Computed values

CoPdF6 (cobalt palladium fluoride) in No. 148 by r²SCAN+U -> mean on site force constant (Co) 206 N/m, mean on site force constant (Pd) 719 N/m, mean on site force constant (F) 145 N/m